Simulation summary

With r2SCAN molecular dynamics, we obtain for one impact of a neutral 25 eV Ar atom on hydroxylated monoclinic HfO2(-111), with 2.3 terminal OH, 2.3 bridging OH and 2.3 H2O per nm² (incident along the normal, on a line that passes 1.16 Å from H 0.2 Å above the top and 1.18 Å from O 0.3 Å below the top, slab at 0 K, at the moment of the greatest force on the projectile) (remark: one trajectory, not a mean) a force on the projectile of 21.8 eV/Å, a distance from the projectile to the nearest Hf atom of 1.96 Å and a depth of the projectile (below the host's highest atom, negative above it) of 1.48 Å.